Simulation summary

With ωB97X-D3(BJ), we obtain for the transition state of the gas-phase abstraction WH2Cp2 + NH2 → WHCp2 + NH3 (doublet-state reaction) a W-H distance (breaking bond) of 1.73 Å, a W-H Mayer bond order (breaking bond) of 0.77, a N-H distance (forming bond) of 1.82 Å and a N-H Mayer bond order (forming bond) of 0.15.
Calculations on the gas-phase insertion WH2Cp2 + SiH2 → WH(SiH3)Cp2 with ωB97X-D3(BJ) yield a W-H distance (broken bond, in the product) of 3.44 Å, a W-H Mayer bond order (broken bond, in the product) of 0.00, a W-Si distance (new bond in the product) of 2.52 Å, a W-Si Mayer bond order (new bond in the product) of 0.95, a Si-H distance (new bond in the product) of 1.50 Å and a Si-H Mayer bond order (new bond in the product) of 0.93.
With ωB97X-D3(BJ), we obtain for the transition state of the gas-phase ligand exchange WH2Cp2 + Al(CH3)2Cl → WHCp2Cl + AlH(CH3)2 (along the singlet reaction coordinate) a W-H distance (breaking bond) of 2.45 Å, a W-H Mayer bond order (breaking bond) of 0.29, a Al-Cl distance (breaking bond) of 2.25 Å, a Al-Cl Mayer bond order (breaking bond) of 0.70, a W-Cl distance (forming bond) of 2.99 Å and a W-Cl Mayer bond order (forming bond) of 0.37.
Calculations on the gas-phase abstraction WH2Cp2 + Cl → WHCp2 + HCl with ωB97X-D3(BJ) yield a W-H distance (reacting bond in the first reactant) of 1.70 Å, a W-H Mayer bond order (reacting bond in the first reactant) of 0.90 and a Hirshfeld charge on the W in the first reactant of 0.17 e.
With ωB97X-D3(BJ), we obtain for the vapor-phase ligand metathesis of WOCl4 with AlH3 giving WH(O)Cl3 and AlH2Cl a W-H distance (new bond in the first product) of 1.69 Å, a W-H Mayer bond order (new bond in the first product) of 0.91, a Hirshfeld charge on the W in the first product of 0.64 e, a Al-Cl distance (new bond in the second product) of 2.10 Å, a Al-Cl Mayer bond order (new bond in the second product) of 1.18 and a Hirshfeld charge on the Al in the second product of 0.52 e.
Calculations on the gas-phase ligand exchange WH2Cp2 + Zn(C2H5)2 → WH(C2H5)Cp2 + ZnH(C2H5) with ωB97X-D3(BJ) yield a W-H distance (reacting bond in the first reactant) of 1.70 Å, a W-H Mayer bond order (reacting bond in the first reactant) of 0.90, a Hirshfeld charge on the W in the first reactant of 0.17 e, a Zn-C distance (reacting bond in the second reactant) of 1.96 Å, a Zn-C Mayer bond order (reacting bond in the second reactant) of 0.97 and a Hirshfeld charge on the Zn in the second reactant of 0.48 e.